| crystal | symmetry | system | theory | remark | result |
|---|---|---|---|---|---|
| amorphous gallium zinc oxide with an atomic Ga:Zn ratio of 2:1 | - | O atom (bonded to 2 Ga and 1 Zn; 3.08 Å from the defect) at an O vacancy (charge +2; the missing O was bonded to 2 Ga and 1 Zn; nearest metals Ga at 2.3 Å, Ga at 2.5 Å, Ga at 2.6 Å, Zn at 3.1 Å and Ga at 3.4 Å) | DFT-r2SCAN | not checked against measurements; a learned potential made the glass; without the cell's charged background, about 0.2 eV higher per unit of positive charge; with the core hole its sign may differ | initial-state O 1s core-level shift (CLS) from the mean O binding energy in the defect-free film 0.21 eV; defect-induced initial-state shift in the O 1s binding energy of the same atom 0.11 eV |
| amorphous In-Ga-Zn oxide (In:Ga:Zn = 1:1:4) | - | Zn atom (bonded to 4 O at 1.90 to 2.15 Å), defect-free, quenched sample 6 | r²SCAN with semicore states | such values missed their lab check; a learned potential made the glass | ⁶⁷Zn quadrupolar coupling constant C_Q -30.6 MHz |
| gas-phase reaction Hf(CH3O)(MeCp)2(CH3) + cyclo[OSiH2OSiH2OSiH2] → Hf(OSiH2OSiH2OSiH2CH3)(CH3O)(MeCp)2 | - | second reactant: a molecular model of a siloxane ring of three Si; surface modeled: silica | r²SCAN-D4//ωB97X-D3(BJ) | not checked against measurements; part of the path wasn't followed, so the barrier may be higher | ΔH‡ (298 K, singlet, vs. separated reactants) 87.3 kJ mol⁻¹ |
| CCHCCCHCHCC/Rh(100) | - | - | rev-vdW-DF2 | this method missed its lab check | E_f (vs. CH4(g), H2(g)) 8.16 eV |
| Si0.75Ge0.25(001)/SiO2 heterostructure with the Si0.75Ge0.25 epitaxially strained to Si | - | Si atom (bonded to 3 O at 1.62 to 1.64 Å and 1 Si at 2.46 Å; 1.4 Å from the defect's centre; 3.1 Å into the amorphous SiO2 from the interface) at an O vacancy (charge 0; 1.8 Å into the amorphous SiO2 from the interface) in a stack | HSE06 ΔSCF | atoms' shifts narrowly missed their lab check; one small model of the interface; the alloy is an ordered stand-in; the frozen core made Si's shifts 12% too large in test molecules | change in the same atom's Si 2p binding energy on introducing the defect -0.94 eV |
| amorphous indium zinc oxide with an atomic In:Zn ratio of 1:5 | - | O atom (bonded to 4 Zn; 3.23 Å from the defect) at an O vacancy holding one H (charge -1; as H on metal; the missing O was bonded to 1 In and 3 Zn; nearest metals Zn at 1.9 Å, Zn at 2.0 Å, Zn at 2.1 Å, In at 2.6 Å and Zn at 3.1 Å) | DFT-r2SCAN | not checked against measurements; a learned potential made the glass; metals trap two of the electrons, and in HSE06 such forms are almost never as stable as charge +1; without the cell's charged background, about 0.2 eV higher per unit of positive charge; with the core hole its sign may differ | initial-state O 1s core-level shift (CLS) from the mean O binding energy in the defect-free film -0.10 eV; defect-induced initial-state shift in the O 1s binding energy of the same atom 0.29 eV |
| (CH3)2NNH2 adsorbed on Mo(110) precovered with 2.9 (CH3)3CN per nm² | - | 1.75 nm² cell | r²SCAN+rVV10//rev-vdW-DF2 | the same calculation in rev-vdW-DF2 missed its lab check on clean surfaces; the clean surface's cell may differ in width | change in adsorption energy relative to the clean surface (positive = weaker binding) 1.34 eV |
| a-InGaZnO (In:Ga:Zn = 1:3:2) | - | O atom (neighbours Ga at 1.94 Å (which has 4 O), Zn at 1.98 Å (4 O), Ga at 1.99 Å (6 O); 2.19 Å from the defect) at an O vacancy (charge 0; the missing O was bonded to 3 Ga; nearest metals Ga at 1.6 Å, Ga at 2.5 Å, Zn at 2.6 Å, Ga at 2.6 Å and Ga at 3.3 Å), 1 eV broadening applied, energy calibrant: measured ZnO peak | r²SCAN with half a core hole | not checked against measurements; a learned potential made the glass | O K-edge σ_abs at peak 1 of 3 1.14 Mb; X-ray absorption cross-section σ at the 2nd of 3 O K-edge peaks 0.91 Mb; O K-edge XANES intensity at the top of peak 3 of 3 (as a cross section) 0.90 Mb |
| β-Si3N4(10-10) with 4.5 NH2 and 4.5 NH per nm², after adsorbing 1.5 HCl per nm² | - | 1.32 nm² cell | r²SCAN+rVV10 | - | N_broken (back bonds, per cell) 0 |
| a-InGaZnO (In:Ga:Zn = 1:3:6) | - | Zn atom (bonded to 4 O; 3.96 Å from the defect) at interstitial H (charge -1; as H on metal; nearest metals Zn at 1.6 Å, Zn at 1.8 Å, Ga at 2.5 Å, Zn at 3.1 Å and Zn at 3.3 Å) | DFT-r2SCAN | not checked against measurements; a learned potential made the glass; usually not the lowest form at this charge; without the cell's charged background, about 0.2 eV higher per unit of positive charge; with the core hole its sign may differ | initial-state Zn 1s core-level shift (CLS) from the mean Zn binding energy in the defect-free film -0.13 eV; defect-induced initial-state shift in the Zn 1s binding energy of the same atom -0.01 eV |
| hexagonal lanthana | P-3m1, #164 | Vac_La-Si_La, charge -1, spin 1/2, about C1 symmetry, nucleus: O with 1 O at 2.40 Å and 4 La at 2.48 to 3.04 Å, with the most spin | DFT-HSE06 | this charge is never the stable one | a_iso(¹⁷O) -42.4 MHz; anisotropic ¹⁷O hyperfine coupling constant b (A∥ = a + 2b) -112 MHz; ¹⁷O nuclear quadrupole coupling e²Qq/h -13.1 MHz; electric field gradient asymmetry parameter 0.06; net spin within the atom's Voronoi cell 0.756 electrons; integrated s spin density inside the atomic PAW sphere 0.011 electrons |
| alpha-cristobalite SiO2 (101) surface carrying 4.9 × 10¹⁴ single silanols/cm² | - | band of the rock of CH3 bonded to Si (mixed with the antisymmetric Si-C stretch of CH3 bonded to Si; the 2nd highest in wavenumber of 3 such; 2 modes per cell) at the reacting site before the step O-SiMe3* + ZrCl4 → O-ZrCl3* + SiMe3Cl (earlier: SiMe3(NMe2) binds at O-H and loses NMe2 as HNMe2), in-plane cell area of 1.6 nm² | rev-vdW-DF2 | such values missed their lab check in r2SCAN+rVV10 | harmonic freq. (intensity-weighted avg.) 748 cm⁻¹ |
| gas-phase protolysis Co(tmeda)Cl2 + HN(CH3)2 → Co(N(CH3)2)(tmeda)Cl + HCl | - | tmeda: tetramethylethylenediamine | collision-limit rate theory on ωB97M-V//ωB97X-D3(BJ) | this method missed its lab check on rates; no saddle was found, and the real rate may be far lower | upper bound on log₁₀(k_∞/k_coll) at 100 °C -19.9; upper bound on log₁₀(k_∞/k_coll) at 200 °C -16.0; upper bound on log₁₀(k_∞/k_coll) at 300 °C -13.4; upper bound on log₁₀(k_∞/k_coll) at 400 °C -11.6 |
| a-InGaZnO (In:Ga:Zn = 10:1:1) | - | Ga atom (neighbours O at 1.80, 1.83 and 1.87 Å; H at 1.64 Å; nearest metal Zn at 3.12 Å; 1.64 Å from the defect) at an O vacancy holding one H (charge +1; as H on metal; the missing O was bonded to 3 In and 1 Ga; nearest metals Ga at 1.9 Å, In at 2.3 Å, In at 2.5 Å, In at 2.8 Å and In at 3.5 Å) | LAK ΔSCF on r²SCAN geometries | not checked against measurements; a learned potential made the glass; without the cell's charged background, about 0.2 eV higher per unit of positive charge | XPS chemical shift ΔE_b of the Ga 2p level relative to its mean in the defect-free film 0.32 eV |
| amorphous InGaZnO4 of low density (5.53 g/cm³) | - | random O atom, defect-free | r²SCAN with a full core hole | such values missed their lab check; a learned potential made the glass | centroid of the O K-edge X-ray absorption spectrum between 528 and 548 eV, broadened by 1 eV, aligned to the experimental peak of ZnO and averaged over the 4 sites where O is coordinated by 4 In 538.38 eV; mean O K-edge absorption centroid energy of the 6 O atoms bonded to 1 In and 2 Ga (window 528–548 eV, broadening 1 eV, energy scale calibrated to the measured peak of ZnO) 538.70 eV; center of gravity of the O K-edge absorption from 528 to 548 eV (mean of the 10 sites coordinated to 1 In, 1 Ga and 1 Zn, with 1 eV broadening, energy scale calibrated to the measured ZnO peak) 538.56 eV; center of gravity of the O K-edge absorption from 528 to 548 eV (mean of the 4 sites coordinated to 1 In, 1 Ga and 2 Zn, with 1 eV broadening, energy scale calibrated to the measured ZnO peak) 538.66 eV |
| beta-gallium(III) oxide | C2/m, #12 | Vac_O-Hf_Ga, Ga site of CN 6 (mean Ga–O 2.00 Å) plus O site of CN 4 (mean O–Ga 2.01 Å), net spin 1 μB at charge +2, 0 μB at charge +1, metastable at charges +2 and +1 | HISS + one-dimensional multiphonon theory with HSE06 coupling | one charge is never the lowest (negative U); the pair isn't bound at some charges; from an extrapolated curve; such values missed their lab check badly, and real capture can be far faster | electron capture cross section by direct multiphonon emission at 300 K for the defect in charge state +2 7.5e-15 cm² |
| rutile germania | - | Hg_Ge, μ_tot(q = 0) = 2 μB, μ_tot(q = -1) = 1 μB | HSE06 + one-dimensional multiphonon theory | other routes probably dominate; such values missed their lab check badly, and real capture can be far faster | hole capture cross section by direct multiphonon emission at 300 K for the defect in charge state -1 3e-23 cm²; hole capture cross section by direct multiphonon emission at 150 K for the defect in charge state -1 4.5e-23 cm²; hole capture cross section by direct multiphonon emission at 450 K for the defect in charge state -1 3.3e-23 cm²; nonradiative hole capture coefficient at 300 K, direct multiphonon emission, for a centre initially in charge state -1 3.1e-16 cm³/s; E_a of the hole-capture cross-section σ_p(T) around 300 K (initial charge state q = -1) 0.00 eV |
| the reaction Cu(P(CH3)3)(Cp)* → Cu(cyclo[CCHCHCHCH])(P(CH3)3)* + H* on Al-terminated θ-CuAl2(001) precovered with 16.4 H per nm² | - | 1.83 nm² cell | rev-vdW-DF2 | this method missed its lab check on clean surfaces' barriers; the surface itself rearranges; the layer rearranges into a higher form than its reference, and a lower one may exist; may include a further rebuilding of the surface | activation barrier relative to the adsorbed reactant 1.57 eV; apparent activation barrier, referenced to the gas-phase reactant 0.66 eV; E_TS(covered) − E_TS(clean), both relative to the gas phase 1.38 eV |
| amorphous indium zinc oxide with an atomic In:Zn ratio of 1:3 | - | O atom (neighbours Zn at 2.06 Å (which has 3 O), In at 2.12 Å (5 O), In at 2.17 Å (5 O), In at 2.33 Å (6 O); 2.72 Å from the defect) at an O vacancy (charge 0; the missing O was bonded to 1 In and 3 Zn; nearest metals Zn at 1.6 Å, Zn at 1.8 Å, Zn at 1.8 Å, In at 2.6 Å and Zn at 3.1 Å), 1 eV broadening applied, energy calibrant: measured ZnO peak | r²SCAN with a full core hole | such values missed their lab check; a learned potential made the glass | leading-edge position of the O K-edge XAS at σ_abs = 0.25 Mb 531.22 eV; centroid energy of the O K-edge absorption spectrum between 528 and 548 eV 538.27 eV; energy position of peak 1 of 3 in the O K-edge X-ray absorption near-edge structure 532.9 eV; energy position of oxygen K-edge XANES peak 2 of 3 535.9 eV; O K-edge absorption peak energy (3rd of 3 peaks) 540.6 eV |
| monoclinic HfO2(001), bare and reconstructed | - | one impact of a neutral 25 eV Ar atom, along the normal, aimed 0.1 Å from the highest Hf atom, closest distance of the line 1.72 Å to O at the top and 0.10 Å to Hf 0.9 Å below the top, with the slab at 0 K, depths taken from the host's highest atom, positive beneath, negative above | r²SCAN molecular dynamics | one trajectory, not a mean | projectile KE after 1.2 fs 25.02 eV; projectile KE after 7.1 fs 25.04 eV; projectile KE after 13 fs 24.93 eV; projectile KE after 18.9 fs 23.85 eV; projectile KE after 26.2 fs 12.92 eV; projectile KE after 30.2 fs 1.67 eV |
| sapphire (aluminum oxide) | - | Zr_Al-Mg_Al, charge +1, spin 1/2, about C1 symmetry, nucleus: Al with 6 O at 1.85 to 1.95 Å, 3.28 Å from the atom with the most spin | DFT-HSE06 | the sign means little, as η is near 1 | ²⁷Al nuclear quadrupole coupling constant (NQCC) 2.02 MHz; electric field gradient asymmetry parameter 0.94 |
| wurtzite GaN with Mg on 8.33% of the cation sites and Hf on 8.33% of the cation sites | - | (0001) film at 0% biaxial strain, one quasi-random Ga40Mg4Hf4N48 cell, uniform polarization reversal through the layered hexagonal structure | DFT-r2SCAN | not checked against measurements | ferroelectric switching barrier 436.0 meV per formula unit; reaction energy of polarization switching, E_final − E_initial, without dopant rearrangement 3.3 meV per formula unit; ferroelectric polarization P_s along c, half of the total reversal 2P_s 126.2 μC/cm2 |
| first transition structure for hydrolytic scission of the Si-O bond of Si(OH)F2-OSiH3, a molecular model of SiO2, in water | - | no further explicit waters, etchant at 1 mol/L, associative path; at this point: Si-O forms | ωB97M-V/SMD//B3LYP-D4 | - | Si–O(leaving group) Wiberg bond index 0.74; net atomic charge of the silicon centre from intrinsic atomic orbitals 2.02 e; IAO atomic charge on the departing O atom -1.02 e; Wiberg bond index of the forming Si–O bond 0.20 |
| pristine (111) facet of Ir | - | ordered monolayer of the alkyne C8H6 (R-C≡CH → RCC* + ½ H2, R = phenyl), coverage 3.93 molecules nm⁻², 2 per surface cell | r²SCAN+rVV10 on rev-vdW-DF2 geometries | not checked against measurements; a thicker slab probably binds a little more strongly | grafting energy per molecule from the vapour onto the ungrafted surface (favourable when negative) -2.35 eV |